{"compound": "the aqueous cleavage of the Si-N bond of Si(OH)3-NHCH3 (a cluster model of SiCN) by F⁻", "system": "3 further explicit waters, etchant at 1 mol/L, associative path", "method": "B3LYP-D4/C-PCM", "remark": "this method missed its lab check; ωB97M-V's Si-N barriers are far below those from measured etch rates", "Gibbs free energy increase at 25 °C between the two points that define the ωB97M-V barrier [kJ/mol]": 51.1}
{"compound": "the aqueous cleavage of the Si-O bond of Si(OSiH3)(OH)2-OSiH3 (a cluster model of SiO2) by water (helped by NH4⁺)", "system": "3 further explicit waters, etchant at 1 mol/L, associative path", "method": "B3LYP-D4/C-PCM", "remark": "this method missed its lab check", "Gibbs free energy increase at 25 °C between the two points that define the ωB97M-V barrier [kJ/mol]": 103.0}